PET-MAD-S 1.6 (machine-learned potential) predicts that the Ta-V-W compound Ta3V2W (space group #65) (remark: without LO-TO splitting) has a top zone-centre optical mode of 236 cm^-1.
r2SCAN predicts that In3AlAs4 (indium aluminum arsenide) (space group #160) ([11-20] axis strained uniaxially by +1.6%) (remark: without LO-TO splitting) has a top zone-centre optical mode of 357 cm^-1.
SevenNet-0 (machine-learned potential) gives the Mn-Pt-Ga compound MnPt2Ga (space group #123) (remark: not the ground state; without LO-TO splitting) a top zone-centre optical mode of 164 cm^-1.
PET-OMat-S (machine-learned potential) predicts that the Zr-V-Al compound Zr2VAl3 (space group #166) (remark: without LO-TO splitting) has a top zone-centre optical mode of 442 cm^-1.